At the r2SCAN+rVV10 level, rhombohedral HgInTe₂ (R3̄m) shows a relative energy of the chalcopyrite form of 165 meV per atom.

At the r2SCAN+rVV10 level, monoclinic BiCrBPTe₆ (P2₁) shows a density of 6.50 g/cm³, an energy above competing phases of 123 meV/atom, a cohesive energy of 3.27 eV/atom and a states at Fermi level of 0.27 per eV per atom.